DFT results

rev-vdW-DF2//r2SCAN+rVV10 run on O adsorbed on clean Ag(111), coverage 27.8 nm⁻², removal of one surface atom as Ag(g), 0.86 nm² slab cell (remark: not checked against measurements; a rebuilt layer, which a real surface needn't reach; an upper bound; the slab may be too thin) finished: removal energy of the most easily removed site found, with surface species providing any ligands = 2.85 eV
rev-vdW-DF2//r2SCAN+rVV10 run on HfCp(NMe2)3 adsorbed on Si0.5Ge0.5(100), with OH on each dimer's Si and H on its Ge, on alternate sides of the row, coverage 0.82 × 10¹⁴ cm⁻², molecular state (remark: not checked against measurements; one random arrangement of the alloy) finished: E_ads (negative for stable adsorption) = -0.95 eV
RPBE//r2SCAN+rVV10 run on Si(111) surface with each topmost Si atom bonded to one H atom, etch step (*Si)GeF3 → *SiF + GeF2(g) (GeF2 leaving), A_cell = 1.15 nm² (remark: r2SCAN+rVV10 missed its lab check on barriers) finished: activation energy Ea = 1.02 eV
PBEsol run on hydroxylated (001)-oriented monoclinic HfO2 surface with 7.6 × 10¹⁴ bridging OH/cm², band of the bend of OH bonded to two Hf (the highest in wavenumber of 3 such; 4 modes per cell), 1.1 nm² per periodic cell (remark: such values missed their lab check in r2SCAN+rVV10) finished: intensity-weighted mean harmonic frequency = 1127 cm⁻¹